DFT results

## Sr2Y2Al3TaO12 (space group P1)
r2SCAN results
volume: 11.0 Å³/atom

## CoRhZrTe6 (space group Pm)
r2SCAN+rVV10 results
density: 7.39 g/cm³
energy above competing phases: 30 meV/atom
cohesive energy: 4.08 eV/atom
states at Fermi level: 0.31 per eV per atom

## Mo3MnFe2NH2 (space group Fd-3m)
r2SCAN results
density: 8.54 g/cm³
energy above competing phases: 143 meV/atom
cohesive energy: 4.37 eV/atom
states at Fermi level: 0.54 per eV per atom

## CuSc2O3(TeO3) (space group Pc)
r2SCAN+rVV10 results
volume: 11.7 Å³/atom

## Ca2Ni7 (space group R-3m), (0001)-oriented surface
r2SCAN results
surface energy: 1.23 J/m2

## Cu2Ti2O5 (space group C2/c)
r2SCAN results
net magnetic moment: 0.00 μB/atom

## MnFe2IrO6 (space group R3)
r2SCAN+U results
formation energy: -1.50 eV/atom

## Y8Si (space group C2/m)
r2SCAN results
largest atomic moment: 0.58 μB
magnetisation: 0.01 T
size of the spin polarisation at Fermi level: 5 %

## Ta4Ge (space group P1)
r2SCAN results
density: 15.08 g/cm³
energy above competing phases: 53 meV/atom
cohesive energy: 7.35 eV/atom
states at Fermi level: 0.57 per eV per atom

## LiFe4N4 (space group P21/m), (001)-oriented surface
r2SCAN results
work function: 2.09 eV

## TcRu3 (space group P63/mmc), (10-12)-oriented surface
r2SCAN results
work function: 4.41 eV

## NaTh2AgSb2O2 (space group P-4m2), (001)-oriented surface
r2SCAN results
surface energy: 0.68 J/m2

## Sb3S4 (space group P-3m1)
r2SCAN+rVV10 results
net magnetic moment: 0.00 μB/atom

## Ag5(HF2)2F8 (space group C2/m)
r2SCAN results
largest atomic moment: 0.56 μB
magnetisation: 0.00 T
lead of parallel spins over the best other order: -21 meV per magnetic atom

## Au2Si3Bi (space group Cmcm)
r2SCAN results
net magnetic moment: 0.00 μB/atom

## PbAuInO5 (space group P-1)
r2SCAN+rVV10 results
formation energy: -0.97 eV/atom

## Sr2AlIrS5 (space group P3m1)
r2SCAN results
volume: 22.4 Å³/atom

## VCrRu2 (space group Fm-3m), j: 0.6, double counting: fixed, bands: r2scan, kelvin: 600
r2SCAN+DMFT at 600 K with J = 0.6 eV and a fixed double counting results
magnetic ions' share of the states at the poorer edge of the gap by DMFT, taken as 0 if there is no gap or a wide band sets it: 0.00 %

## aluminium orthophosphate (AlPO4) (space group Cc)
HSE06 results
calculated band gap: 7.14 eV
measured: AlPO4 (phase not stated): optical gap = 8.1 eV

## 2H-niobium(IV) telluride
r2SCAN+rVV10 results
bulk modulus: 33 GPa

## CuFeVO5 (space group Pnnm)
r2SCAN results
largest atomic moment: 3.60 μB
magnetisation: 0.00 T
lead of parallel spins over the best other order: -144 meV per magnetic atom

## BaSr2MnPHF4 (space group R3m), (11-20)-oriented surface
r2SCAN results
surface energy: 0.66 J/m2

## Mn2IrAl (space group F-43m)
r2SCAN results
remark: the magnetic order is undecided
net magnetic moment: 0.00 μB/atom

## ZnGaAlAs2S (space group Pmn21), (010) surface
r2SCAN results
surface energy: 0.43 J/m2